DFT results

- zinc-blende AsGa (F-43m), Cu_Ga center, M_tot = 1 μ_B at q = -1, M_tot = 0 μ_B at q = -2: HSE06 hybrid DFT ε(1-/2-) − Ev 0.52 eV, Ec − ε(1-/2-) 0.83 eV [expt.: AsGa (F-43m): defect level above the valence band = 0.47 eV (for Cu, double acceptor, second ionization), defect level above the valence band = 0.15 eV (for Cu, double acceptor, first ionization level)]
- the reaction AlH(CH3)2Cl* + RuCl3* → Ru(CH3)Cl3* + AlH(CH3)Cl* on Al/Ru-terminated RuAl(110): optB88-vdW//rev-vdW-DF2 (remark: this method puts whole depositions too far uphill) reaction energy for separately adsorbed reactants and products -1.23 eV
- solid Pd(C11H5F6N2)(acac) (C11H5F6N2 has SMILES FC(F)(F)c1cc(C(F)(F)F)c(-c2ccccn2)[n-]1), molecular crystal, space group P-1, 2 formula units per primitive cell: rev-vdW-DF2 (remark: this method missed its lab check on differences between like compounds) zero-point energy contribution to the sublimation enthalpy -3.7 kJ/mol
- B(OH)2-OSi(OH)3 + H3PO4 + H3O⁺ reaction in water (B-O cleavage, borosilicate glass cluster model), extra explicit H2O: 3, etchant: 1 mol/L, preassociated, mechanism: associative: B3LYP-D4/C-PCM (remark: this method missed its lab check) free energy difference at 25 °C between the two points that fix the ωB97M-V barrier (upper minus lower) 42.3 kJ/mol
- α-quartz O2Si, Mg_Si–Ga_Si complex, ground-state structure at each charge state q: r2SCAN meta-GGA (remark: the pair may not be bound; the supercell may bias an open shell's anisotropy; not checked against measurements) slope of defect formation energy vs. (001) biaxial tensile strain, charge state -2, Fermi level at VBM -120 meV/%, strain derivative of the defect formation energy for uniaxial stress along [100] (tensile strain positive), charge state -2, EF at the VBM, minimum over defect orientations -77 meV/%, maximum strain derivative of the defect formation energy over orientations, uniaxial tension along [100], charge state -2, Fermi level at the VBM -18 meV/%
- the reaction Ir(CH2CHCH2)3* → Ir(CH2CHCH2)2* + CH2CHCH2* on Ir(111) precovered with 3.7 NH per nm², 1.61 nm² cell: harmonic transition-state theory on r²SCAN+rVV10//rev-vdW-DF2 (remark: the same calculation in rev-vdW-DF2 missed its lab check on clean surfaces' barriers; the layer rearranges into a lower form than its reference; counts from the reactant's rearranged layer; the top may be too high, as its layer is in a higher form than the reactant's; the search may have missed a lower arrangement of the layer; DFT didn't follow the whole path; the saddle is mainly another motion than the bond's breaking; may be too fast, as any rise to the separated fragments isn't counted) log10(kf/s⁻¹) at 200 °C 4.2, log10(kf/s⁻¹) at 300 °C 5.8, log10(kf/s⁻¹) at 400 °C 7.0
- Ga7AlAs8 (F-43m), F on As's site, an ordered alloy, on the 16e site with 1 Al + 3 Ga neighbours at a mean 2.45 Å: r²SCAN with HSE06 band edges (remark: a further charge may be stable) highest stable charge state 2 e, lowest stable charge state 0.00 e
- Be at the Σ9 symmetric tilt boundary with GB plane (114) and tilt axis [1-10] in bcc Mo, one solute per 0.84 nm² of boundary area: r2SCAN meta-GGA (remark: not checked against measurements) surface segregation energy from a substitutional site in bulk Mo, solute at its most stable site on either fracture surface (negative if bound) -1.52 eV
- pristine β-Si3N4(0001), O atom (in C12H9Co2O6; bonded to C, and to Si of the surface; O-C 1.23 Å, O-surface Si 1.74 Å) of reacted dicobalt hexacarbonyl tert-butylacetylene (split into C12H9Co2O6 (on N and Si) and H (on N)), surface coverage 0.67 nm⁻²: PBEsol ΔSCF on r²SCAN+rVV10 geometries (remark: its lab check passed, but had no case like this; the surface is metastable, as it has a lower form; other products may be lower) binding energy Eb of the oxygen 1s level with respect to the vacuum level of the surface without adsorbates (calibrated to one measured line) 539.19 eV
- intermediate in the aqueous cleavage of the Si-F bond of Si(OH)3-F by OH⁻, 2 further explicit waters, etchant at 1 mol/L, associative path; at this point: adduct: ωB97M-V/SMD//B3LYP-D4 Wiberg bond index of the Si–F bond to the leaving group 0.46, IAO-derived charge of the silicon center 1.91 e, IAO charge on the leaving F -0.67 e
- a-SiO_x with x = 1.75 (simulation cell: Si40O70), reaction Si-O + HCl → Si-Cl + H-O of one molecule with one Si-O bond, for a single 1.65 Å bond selected for its low transition-state energy, attacked Si coordinated by 3 O and 1 Si, leaving O by 2 Si, Si–O–Si angle 135°: r²SCAN on r²SCAN+rVV10 geometries (remark: not checked against measurements; the glass is a bond-switching model) reactant complex energy with respect to the isolated molecule and the empty glass -0.05 eV
- amorphous indium zinc oxide with an atomic In:Zn ratio of 1:2, O atom (bonded to 1 In and 3 Zn; 3.12 Å from the defect) at an O vacancy holding one H (charge +1; as H on metal; the missing O was bonded to 5 Zn; nearest metals Zn at 1.9 Å, Zn at 2.0 Å, Zn at 2.1 Å, Zn at 2.4 Å and Zn at 2.5 Å): HSE06 on r²SCAN geometries (remark: such values missed their lab check; a learned potential made the glass) nuclear quadrupole coupling constant C_Q of ¹⁷O 3.17 MHz